Calculated properties

compound, case, functional, remark, result
"initially bare Ge(100), with buckled dimers (p(2×2)), then modified (added F: 3.1 per nm²)", "recoil ejection of F from the surface, kick along the outward normal to the F atom, which has 1 F-Ge bond to the surface and is outermost, 1.28 nm² cell at 0 K, one trajectory after a recoil of 5.156 eV", r²SCAN molecular dynamics, -, magnetic moment within the F's atomic spheres (at 7.82 fs) 0.00 μB; magnetic moment within the F's atomic spheres (at 17.45 fs) 0.00 μB; magnetic moment within the F's atomic spheres (at 29.91 fs) 0.42 μB; magnetic moment within the F's atomic spheres (at 42.61 fs) 0.51 μB; magnetic moment within the F's atomic spheres (at 60.23 fs) 0.55 μB
initially adsorbate-free Al(110) slab with F added at an areal density of 17.8 nm⁻², "recoil ejection of F from the surface, single recoil event of 10.02 eV, outermost F knocked outward at 0° to the surface normal, 2 F-Al bonds to the substrate, 0.90 nm² supercell at 0 K", r²SCAN molecular dynamics, the fragment may still share charge with the slab where its flight was stopped, magnetic moment within the F's atomic spheres (at 5.48 fs) 0.00 μB; magnetic moment within the F's atomic spheres (at 11.65 fs) 0.00 μB; magnetic moment within the F's atomic spheres (at 17.64 fs) 0.00 μB; magnetic moment within the F's atomic spheres (at 26.08 fs) 0.00 μB; magnetic moment within the F's atomic spheres (at 36.04 fs) 0.00 μB; magnetic moment within the F's atomic spheres (at 45.6 fs) 0.00 μB
"fluorinated bixbyite In2O3(111), with 3.4 bridging F per nm²", "recoil ejection of F from the surface, kick along the outward normal to the F atom, which has 2 F-In bonds to the surface and is outermost, 1.78 nm² cell at 0 K, one trajectory after a recoil of 5.29 eV", r²SCAN molecular dynamics, the fragment may still share charge with the slab where its flight was stopped, magnetic moment within the F's atomic spheres (at 7.51 fs) 0.00 μB; magnetic moment within the F's atomic spheres (at 15.91 fs) 0.00 μB; magnetic moment within the F's atomic spheres (at 24.12 fs) 0.00 μB; magnetic moment within the F's atomic spheres (at 35.95 fs) 0.25 μB; magnetic moment within the F's atomic spheres (at 50 fs) 0.40 μB; magnetic moment within the F's atomic spheres (at 63.13 fs) 0.46 μB